Computed values

Compound; Space group; System; Theory; Remark; Number of unpaired electrons in the -1 charge state; Number of unpaired electrons in the -2 charge state; Local magnetic moment on the B atom in charge state -1, within its PAW sphere [μ_B]
zincblende gallium monophosphide; F-43m, #216; boron-for-phosphorus substitution (B(P)); r²SCAN; the spin is unsure; 1; 0.0; 0.12